Computed values

SnMgO2 (P2_1/m)
functional: PBE+D3(BJ)
⟨dNN⟩ (Mg site, 4-fold coordination): 2.007 Å

Mg2SSe (Cm)
functional: PBEsol
⟨dNN⟩ (Mg site, 4-fold coordination): 2.509 Å

Mg5Se2Te3 (Cm)
functional: r2SCAN
⟨dNN⟩ (Mg site, 4-fold coordination): 2.709 Å

Mg2HgS2Se (Cm)
functional: LDA
⟨dNN⟩ (Mg site, 4-fold coordination): 2.463 Å